Crystal, Symmetry, System, Theory, Remark, Result
H interstitial near the amorphous Al2O3/amorphous Si3N4 interface, -, "on the a-Al2O3 side, 4.6 Å from interface 1, bonds: 1 O at charge +1, 1 Al at charge -1", TASK, "one site in one model; one charge is only metastable; the H stays a proton, with its electrons on the stack's own atoms; the same calculation in HSE06 missed its lab check", transition level above valence band of amorphous Si3N4 (0/-1) -1.12 eV
amorphous gallium zinc oxide with an atomic Ga:Zn ratio of 1:1, -, "O atom (bonded to 1 Ga and 2 Zn at 1.78 to 1.96 Å), quenched, defect-free, sample ID 4", r2SCAN, such values missed their lab check; a learned potential made the glass, quadrupole coupling C_Q of ¹⁷O 4.31 MHz; field-gradient asymmetry η 0.88
ScAl7N8, Cm, "Ca on Al's site, an ordered alloy, on the 2a site with 4 N neighbours at a mean 1.91 Å, in the growth that favours it most, with chemical potentials relative to the elements of -1.15 eV for Ca and -2.23 eV for Al", r2SCAN with HSE06 band edges, the host itself is unstable; the chemical potentials are unsure; not converged with the cell's size; an unsure finite-size correction; not checked against measurements, formation energy with Fermi level at valence band top (charge +3) 3.12 eV
orthorhombic nickel monosilicide (NiSi), Pnma, "vacancy-mediated Bi diffusion, substitutional on the Si site, paired with a Si vacancy, b < a < c setting, chemical potentials limited by the elemental phases or spontaneous vacancy formation, competing compounds neglected", r2SCAN, this method missed its lab check; diffusion in real samples may be far faster, activation energy of diffusion with equilibrium vacancies (Ni-rich) 1.46 eV; activation energy of diffusion with equilibrium vacancies (Si-rich) 2.40 eV